Simulation summary

crystal	space group	system	method	remark	result
amorphous In-Ga oxide (In:Ga = 1:1)	-	O atom (bonded to 2 In and 1 Ga; 2.53 Å from the defect) at an O vacancy (charge 0; the missing O was bonded to 2 In and 1 Ga; nearest metals Ga at 1.5 Å, In at 1.7 Å, In at 2.7 Å, Ga at 3.1 Å and Ga at 3.2 Å)	r2SCAN	not checked against measurements; a learned potential made the glass; with the core hole its sign may differ	initial-state chemical shift of the O 1s binding energy from its mean in the defect-free film -0.03 eV; defect-induced initial-state shift in the O 1s binding energy of the same atom 0.14 eV
intermediate (INT) along the aqueous-phase pathway for Si–O bond breaking by the OH⁻ anion in the Si(OSiH₃)F₂-OSiH₃ cluster model of SiO₂	-	3 further explicit waters, etchant at 1 mol/L, associative path; at this point: adduct	B3LYP-D4/C-PCM	-	Si-O bond distance (bond to the leaving group) 1.664 angstrom
amorphous In-Zn oxide (In:Zn = 1:2)	-	Zn atom (bonded to 4 O; 2.79 Å from the defect) at interstitial H (charge +1; as a hydroxyl; nearest metals Zn at 2.5 Å, Zn at 2.6 Å, In at 2.6 Å, In at 2.6 Å and Zn at 2.8 Å)	r2SCAN	such values missed their lab check; a learned potential made the glass	zinc-67 quadrupolar coupling C_Q -11.3 MHz; electric-field-gradient (EFG) asymmetry η 0.73
sapphire (aluminum(III) oxide)	-	pair made of a missing aluminum atom and germanium replacing aluminum (VAl–GeAl), charge -1, spin 1/2, about C1 symmetry, nucleus: Al with 6 O at 1.83 to 1.96 Å, 1.87 Å from the atom with the most spin	DD-PBE0 on HSE06 geometries	-	e²qQ/h of ²⁷Al -1.96 MHz; net unpaired spin inside the atomic Voronoi polyhedron -0.007 electrons
the gas-phase dissociation Se(SiMe3)F → SeF + SiMe3	-	-	PBE0-D3(BJ)//ωB97X-D3(BJ)	not checked against measurements	bond dissociation energy D_0 3.30 eV
monoclinic zirconium(IV) oxide	P2₁/c	rhenium replacing zirconium (ReZr), net spin 2 μB at charge -1 and 1 μB at charge -2, in a metastable form at charge -1	DD-r²SCAN	one charge is never the lowest (negative U); the spin is unsure	trap level Et − Ev (−/2−) 5.28 eV; trap depth Ec − Et (−/2−) 0.73 eV
Ti on the Ni site at the coincidence interface between NiAl(110) and O-terminated α-quartz SiO₂(0001)	-	substituting for Ni 1.4 Å from the interface plane, one solute atom per 1.74 nm², matched at 15:8 surface cells, rotated by 30°, SiO2 strained by 2.9% and 0.8%	r2SCAN	not checked against measurements; an idealized interface, with no sites tried inside the SiO2; the partner has distorted	E_seg relative to a substitutional site in bulk NiAl (negative if bound) -2.99 eV
the gas-phase reaction AlH2(CH2CHCH2) → AlH + CH3CHCH2	-	-	transition-state theory on r²SCAN-D4//PBE0-D3(BJ) with Lindemann falloff	the same calculation in ωB97M-V missed its lab check on main-group rates; the saddle lies below the separated products	log10(k/s⁻¹) at 300 °C and 100 Pa N₂ 1.0
single Ga atom on freestanding pristine monolayer ZrS₂ in the 1T phase	-	-	r²SCAN+rVV10	this method missed its lab check; may not be converged	relative energy of the permeation transition state (reference: isolated atom) 1.86 eV; transition-state energy for passing through the sheet, relative to bulk Ga 4.89 eV
cobalt disilicide	Fm-3m	fluorite-type structure, under a constant hydrostatic pressure of 4 GPa, in shear on (001) along [110], other stresses relaxed, stress and strain counted from the hydrostatic state	r2SCAN	the structure may change to another form before the highest stress; past the first instability in r2SCAN	τ_true(γ = 14.9%) 11.8 GPa; τ_true(γ = 15.8%) 11.8 GPa; τ_true(γ = 16.6%) 12.1 GPa; τ_true(γ = 17.5%) 13.0 GPa; τ_true(γ = 21%) 17.3 GPa; τ_true(γ = 24.5%) 21.4 GPa
polar orthorhombic (Pca21) ZrO2 with Ti on 3.12% of the cation sites	-	stress-free, one quasi-random Zr31TiO64 cell, single domain, axis 1 the long one and 3 along the polarization as counted from fluorite	HSE06	not checked against measurements	elastic stiffness constant C44 87 GPa; elastic stiffness constant C55 75 GPa; elastic stiffness constant C66 117 GPa
nitrogen substituting for oxygen near the interface of amorphous Al₂O₃ on amorphous InGaZnO₄	-	2.5 Å into the amorphous InGaZnO4 from interface 1	HISS	one site in one model; a nearby site is lower; a lower state of another sort isn't counted; includes a wider rearrangement of the stack; its depth differs with its charge; the same calculation in HSE06 missed its lab check	(+3/+2) charge transition level above the VBM of amorphous InGaZnO₄ 2.13 eV
gaseous LaMeCl2	-	name: dichloro(methyl)lanthanum	PBE0-D3(BJ)//ωB97X-D3(BJ)	not checked against measurements	VIE 8.85 eV; adiabatic ionisation energy 8.04 eV; vertical electron affinity (VEA) 1.13 eV; adiabatic electron affinity Eea 1.18 eV; VDE of the anion 1.30 eV
interstitial nitrogen impurity at the Σ5 (310)[001] symmetric tilt grain boundary of CsCl-type RhAl	-	most stable site, one solute atom per 0.84 nm²	r2SCAN	-	r_min(N–Al) measured from the solute 1.82 angstrom; r_min(N–Rh) measured from the solute 2.21 angstrom; Bader charge of the N solute -2.02 e; V_Voronoi of the N solute 10.6 Å³
α-cristobalite SiO2(101) with 4.9 single silanols per nm²	-	reaction O-AlMe2* + H → O-AlMe* + CH4 (ligand's removal by a hydrogen atom; following O-H* + AlMe3 → O-AlMe2* + CH4; the grafted Al is bonded to one O and one OH of the surface), 1.63 nm² cell	ωB97M-V//r²SCAN+rVV10	not checked against measurements	adsorption energy of the reactant before it reacts (negative values mean binding) 0.05 eV; reaction energy from separated reactants to separated products -0.74 eV; reaction energy to the adsorbed product state, referenced to the separated reactants, before desorption -0.95 eV; E_des of the gaseous product 0.21 eV
ZrCo3B2	P6/mmm	r2SCAN structure	r²SCAN with spin–orbit coupling	the lattice has imaginary phonons at 295 K in one or more functionals	average Fermi velocity 4.53 ×10⁵ m/s
elemental ruthenium	P6₃/mmc	B interstitial at the 1/3⟨11-20⟩{1-100} edge dislocation, Burgers vector 1/3⟨11-20⟩, line along [0001], glide plane (1-100), one defect per 8.5 Å of line	PBEsol	the same calculation in r2SCAN missed its lab check in other metals	Eb to the dislocation, positive if attractive 2.20 eV
gas-phase ion-pair formation e⁻ + EtCpH → C5H5⁻ (SMILES [C]1=CC=CC1) + C2H5⁺ + e⁻	-	parent molecule: 1-ethylcyclopentadiene	CCSD(T)//ωB97X-D3(BJ)	not checked against measurements	0 K thermochemical limit for the reaction 11.38 eV
Ti substituting for Si at the (113) twin boundary in C54 TiSi2	-	one antisite atom per 0.72 nm², with a the shortest axis and c the longest	RPBE	not checked against measurements	ΔE_seg for the lowest-energy segregation site, bulk TiSi₂ substitutional reference (negative = attractive) -1.69 eV
the gas-phase dissociative electron attachment e⁻ + GeH3(SiH3) → GeH2(SiH3)⁻ + H	-	-	PBE0-D3(BJ)//ωB97X-D3(BJ)	not checked against measurements	0 K thermochemical limit for the reaction 1.40 eV
hydrogen loss from adsorbed (CH₃)₃CNH₂ ((CH₃)₃CNH₂* → (CH₃)₃CNH* + H*) on the Mo/Si-terminated (110) slab of tetragonal MoSi₂	-	-	harmonic transition-state theory on RPBE//rev-vdW-DF2	-	decadic logarithm of the forward rate coefficient in s⁻¹ at 200 °C -2.1; decadic logarithm of the forward rate coefficient in s⁻¹ at 300 °C 0.4; decadic logarithm of the forward rate coefficient in s⁻¹ at 400 °C 2.2; log₁₀(k_−1/s⁻¹), reverse step, per site with θ = 1 for each reacting adsorbate, T = 300 °C 4.0; common logarithm of the reaction probability per molecule striking the surface from the gas at 300 °C -13.9
gas-phase oxidative addition Pt(CH3)2(cod) + SiH4 → PtH(SiH3)(CH3)2(cod)	-	cod: 1,5-cyclooctadiene	ωB97X-D3(BJ)	a species has a lower, rearranged form	298 K reaction entropy at 1 bar -148.1 J/(mol K); ZPE contribution to the enthalpy of reaction 12.8 kJ mol⁻¹
adatom of silicon on the Si-terminated (211) facet of Ta₂Si in the CuAl₂ structure	-	top atoms shifted to the lowest form found in the cut's own cell	r2SCAN	this method missed its lab check on pure metals' adatoms; this form of the face wouldn't be stable in equilibrium	migration energy along [-111] 1.08 eV
gas-phase DI channel e⁻ + HNCO → 2e⁻ + NCO⁺ + H	-	parent molecule: isocyanic acid	PBE0-D3(BJ)//ωB97X-D3(BJ)	-	0 K thermochemical limit for the reaction 16.37 eV
SiH₃Cl* ⟶ SiH₃* + Cl* at the Si-terminated (011) facet of IrSi (lattice constants b < a < c)	-	-	RPBE//rev-vdW-DF2	no saddle, as the path falls straight to the products; further bonds break past the saddle	energy of the highest point on the proposed path relative to the gas-phase reactant 0.26 eV
amorphous oxide with a metal composition of In:Ga:Zn = 2:1:1	-	In atom (neighbours O at 2.12, 2.12, 2.17 and 2.20 Å; nearest metal Zn at 3.08 Å; 1.89 Å from the defect) with the most spin in its sphere at an O vacancy (charge +1; the missing O was bonded to 1 In, 1 Ga and 1 Zn; nearest metals Ga at 1.7 Å, In at 1.9 Å, Zn at 2.0 Å, Ga at 3.2 Å and Zn at 3.5 Å)	HSE06 on r²SCAN geometries	a learned potential made the glass; this form is never the stable one in HSE06	spin-up minus spin-down s-electron count in the atomic PAW sphere 0.079 electrons; l = 1 projected spin population in the atom's PAW augmentation sphere 0.062 electrons; nd↑ − nd↓ in the atom's PAW sphere 0.012 electrons
clean NiAl(110)	-	surface Ni atom (bonded to 6 Al and 4 Ni, and to 2 Si of the adsorbate; 0.1 Å above the adsorbate-free surface's top heavy atom) beside intact adsorbed Si2H6, coverage 1.08 per nm²	r²SCAN+rVV10	partly dissociated, with a bond stretched by over 18%	minimum Ni–Al bond length 2.54 angstrom; longest Ni-Al bond distance 2.59 angstrom; length of the shortest nickel–nickel bond 2.85 angstrom; longest Ni-Ni bond distance 2.98 angstrom; length of the Ni-Si bond to the adsorbed species 2.28 angstrom
3R-MoS2	R3m	interstitial F, with the pure elements as reservoirs	rev-vdW-DF2 with HSE06 band edges	a lower state may be missing; not checked against measurements	formation energy with the Fermi level at midgap -0.74 eV; energetically most favorable charge state, Fermi level halfway between VBM and CBM -1 e
amorphous In2O3	-	In atom (bonded to 5 O and 1 H; to 6 O without the defect; 2.14 Å from the defect) at an O vacancy holding one H (charge +1; as H on metal; the missing O was bonded to 3 In; nearest metals In at 1.9 Å, In at 2.3 Å, In at 2.4 Å, In at 3.4 Å and In at 4.0 Å)	r2SCAN	not checked against measurements; a learned potential made the glass; without the cell's charged background, about 0.2 eV higher per unit of positive charge; with the core hole its sign may differ	initial-state chemical shift of the In 1s binding energy from its mean in the defect-free film 0.45 eV; defect-induced initial-state shift in the In 1s binding energy of the same atom 0.43 eV
B-substituted AlN in the layered hexagonal phase, kept flat, with B at 4.17% cation-site occupancy	-	clamped to the wurtzite phase's (0001) plane at +1% biaxial strain, one quasi-random Al46B2N48 cell	r2SCAN	not checked against measurements	lattice parameter a 3.117 angstrom; c 4.437 angstrom
gas-phase ion-pair formation e⁻ + ZnEt(NEtMe) → Zn(NEtMe)⁻ + C2H5⁺ + e⁻	-	-	ωB97M-V//ωB97X-D3(BJ)	not checked against measurements	0 K thermochemical limit for the reaction 9.63 eV
tungstenite (tungsten(IV) sulfide)	P6₃/mmc	tantalum interstitial (Taᵢ)	r²SCAN+rVV10	this charge state isn't settled	Q_Bader(Ta), q = 0 1.49 e